Task: estimate the rev-vdW-DF2 result for SiH4 adsorbed on Si-terminated MnP-type RhSi(011) (axes b < a < c) precovered with 4.4 PF3 per nm² (lateral cell area: 1.58 nm²) (remark: this method missed its lab check on clean surfaces; an adsorbed state may be short-lived; it may split as it lands).
Answer: energy of adsorption (negative = exothermic) -0.25 eV

Task: estimate the HSE06 on r²SCAN geometries result for an O atom (neighbours Ga at 1.80 Å (which has 3 O), Ga at 1.83 Å (4 O), Ga at 2.17 Å (5 O); 2.6 Å from the defect) at an O vacancy holding two H (charge 0; as two H on metals; the missing O was bonded to 3 Ga; nearest metals Ga at 1.8 Å, Ga at 1.9 Å, Ga at 2.0 Å, Ga at 2.8 Å and Ga at 3.2 Å) in amorphous Ga2O3 (remark: such values missed their lab check; a learned potential made the glass).
Answer: NQCC C_Q for ¹⁷O 5.97 MHz and asymmetry parameter of the nuclear quadrupole interaction 0.27

Q: What does r²SCAN+rVV10 give for a loss peak (mostly the O-H stretch of weakly hydrogen-bonded OH bonded to Si; the lower in wavenumber of 2 such) in the infrared difference spectrum (after less before, reacting groups only, field normal to the surface, 20 cm-1 line width) of the step O-H* + Mo(NMe2)4 → O-Mo(NMe2)3* + HNMe2 on α-cristobalite SiO2(101) surface with 4.9 single silanol groups per nm² (A_cell = 1.6 nm²) (remark: such values missed their lab check in r2SCAN+rVV10; the product may have lower forms)?
A: The harmonic frequency is 3697 cm⁻¹.

Task: estimate the PBEsol ΔSCF on r²SCAN+rVV10 geometries result for a Cl atom (in Cl2Sb; bonded to Sb; one of 2 alike) of the adsorbed product of the step N-H* + SbCl3 → N-SbCl2* + HCl on β-Si3N4 (0001) facet functionalized with NH2 at 6.0/nm² and NH at 6.0/nm² (surface coverage 0.67 nm⁻²) (remark: its lab check passed, but had no case like this; the product may have lower forms; less sure, as electrons probably drifted into a level that the hole pulls down).
Answer: Cl 2p3/2 core-level binding energy (CLBE, from the surface's pre-adsorption vacuum level, aligned to one measured peak) 203.22 eV

Task: estimate the DFT-HSE06 result for F on O's site next to Zr on Hf's site in HfO2 [Pca21] (charge 0, spin 1/2, on the O site with 3 Hf at a mean 2.10 Å, about C1 symmetry, nucleus: Zr with 6 O at 2.10 to 2.38 Å and 1 F at 2.21 Å, part of the defect and with the most spin) (remark: hardly checked against measurements for such a metal; much of the isotropic part may be the PAW potential's error; the isotropic part is numerically unsure by about 3 MHz; the electron may be partly the host's own; the orbital term is left out, and may be large; the isotropic part lacks core polarization).
Answer: a_iso(⁹¹Zr) 94.7 MHz

Q: What does PBE0-D3(BJ)/SMD//B3LYP-D4 give for the aqueous Zr(OH)3-OZr(OH)3 + HF2⁻ reaction (Zr–O cleavage, ZrO2 cluster model) (explicit solvation by 4 further H2O, 1 mol dm⁻³ etchant, mechanism in which the metal first coordinates the new ligand) (remark: this method missed its lab check; includes the metal's uptake of water; the metal may hold too few waters; forms with a further bridge, which can be much lower, were left out)?
A: The Gibbs free energy of the product complex relative to the separated reactants at 25 °C is -108.7 kJ mol⁻¹.

Task: estimate the harmonic transition-state theory on r²SCAN+rVV10//rev-vdW-DF2 result for the step SiH3Cl* → SiH3* + Cl* on Cl-precovered NiSi(111) (Ni/Si termination, 6.9 Cl nm⁻²) (lateral cell area: 1.16 nm²) (remark: the same calculation in rev-vdW-DF2 missed its lab check on clean surfaces' barriers; the layer rearranges into a higher form than its reference, and a lower one may exist; the surface itself rearranges; DFT didn't follow the whole path).
Answer: log10 k_b (s⁻¹ per site, unit coverages) at 300 °C -2.1

Q: What does DFT-PBEsol give for the (3 -1 1) surface of Co [Fm-3m] (unreconstructed, vicinal to (100)) (remark: not checked against measurements)?
A: The surface formation energy is 3.0 J m-2.